Crystal, Space group, Functional, r2SCAN band gap without spin-orbit coupling [eV]
orthorhombic LiSiB6, "Cmce, orthorhombic", r2SCAN meta-GGA, 1.87
rhombohedral Na3Li3CdCl8 (sodium lithium cadmium chloride), "R-3m, rhombohedral", r2SCAN meta-GGA, 4.87
monoclinic Tl2HfSb2O6, "C2/m, monoclinic", r2SCAN meta-GGA, 1.02
triclinic C11H16Cl2N2OPdS, "P-1, triclinic", r2SCAN meta-GGA, 2.35